Calculated properties

Formula	Symmetry	System	Method	Remark	Result	lab value
orthorhombic GeO4Ti	Cmmm	-	PET-MAD-S 1.6 (machine-learned potential)	-	mean atomic volume 10 Å3/atom	-
MoNiCuAl	Pmmm	+1% biaxial strain in the (001) plane	rSCAN	-	electronic DOS in a window of about ±0.2 eV centered on the Fermi energy 0.968 states/eV per atom; average band velocity magnitude at E_F 2.650 10⁵ m/s; total energy per atom referenced to zero strain 1.648 meV/atom; mean in-plane stress (negative in compression) 2.037 GPa	-
trigonal CrNb2O9Sr3	P-3m1	-	PBE+U	-	E_f -3.1 eV/atom	-
orthorhombic C4NbTiW2	Pmm2	pressure: 5 GPa	GGA-PBE	-	electronic DOS in a window of about ±0.2 eV centered on the Fermi energy 0.605 states/eV per atom	-
γ-TiCu	P4/nmm	-	LDA (VWN)	-	electronic DOS in a window of about ±0.2 eV centered on the Fermi energy 0.627 states/eV per atom; average band velocity magnitude at E_F 3.820 10⁵ m/s	-
hexagonal AlGaMg14	P-6m2	-	SCAN	-	electronic DOS in a window of about ±0.4 eV centered on the Fermi energy 0.377 states/eV per atom	-
cubic GaPbTi6	Pm-3	-	revPBE	-	electronic DOS in a window of about ±0.2 eV centered on the Fermi energy 1.434 states/eV per atom; DOS spin polarization near E_F 6.18 %; largest local magnetic moment (spin contribution) 0.046 Bohr magnetons	-
monoclinic FeH2InSe4	Pm	-	DFT-LDA	-	mean atomic volume 19 Å3/atom	-
NaBaZrBiO6	F-43m	+0.5% biaxial strain in the (001) plane	PET-OMat-S (machine-learned potential)	-	mean atomic volume 15 Å3/atom	-
monoclinic hafnium(IV) selenide (HfSe2)	P21/c	(100) plane strained biaxially by +1%	GGA-PBE	-	length of lattice vector a 6.383 Å; b 6.761 Å; c 6.763 Å; theoretical density 7.751 g/cc; mean nearest-neighbour (NN) spacing 2.682 Å; shortest Hf–neighbor distance in the first coordination shell 2.633 Å	unstrained HfSe2 (P-3m1): density 7.46 g/cm³
HfTi3Ge2Si6	P2	+1.5% biaxial strain in the (001) plane	GGA-PBE	-	mean atomic volume 16 Å3/atom	-
zinc-blende InAs	F-43m	+4.5% shear strain between [001] and [110]	PET-OMat-S (machine-learned potential)	-	lowest optical-branch frequency at the BZ center (negative for an imaginary mode) 194.3 cm-1	-
rhombohedral MoNbS6V2	R3	(0001) plane strained biaxially by +1.5%	BLYP	doubtful: it relaxed to a cell whose proportions differ from the given one's by over 8%	computed VBM–CBM gap 0.0 eV	-
tetragonal BN5Sc2Y2	I4/mmm	-	PET-OMAD-S (machine-learned potential)	-	lowest optical-branch frequency at the BZ center (negative for an imaginary mode) -467.6 cm-1	-
monoclinic Mo5N6Ti	C2/m	-	GGA-PBE	-	electronic DOS in a window of about ±0.4 eV centered on the Fermi energy 0.417 states/eV per atom	-
tetragonal HfO6RuSr2	P4/mmm	(100) plane strained biaxially by -1.6%	GGA-PBE	-	mean atomic volume 13 Å3/atom	-